Computed values

## GeTe (germanium monotelluride) (space group R3m), polar rhombohedral structure, in biaxial tension in (10-10), equal strains in the plane, free along its normal
r²SCAN results
through-thickness strain at 0.8% equibiaxial strain: -0.5 %
through-thickness strain at 2% equibiaxial strain: -1.2 %
through-thickness strain at 4% equibiaxial strain: -2.3 %

## In (space group I4/mmm), body-centred tetragonal structure, in shear on (011) along [100], other stresses relaxed
r²SCAN results
remark: in r2SCAN the structure is unstable, or nearly so, even before it's strained
strain along the plane normal under 1.4% shear: 0.0 %
strain along the plane normal under 3.5% shear: 0.2 %
strain along the plane normal under 5.2% shear: 0.6 %
strain along the plane normal under 6.1% shear: 0.8 %
strain along the plane normal under 7% shear: 1.0 %
strain along the plane normal under 7.4% shear: 1.2 %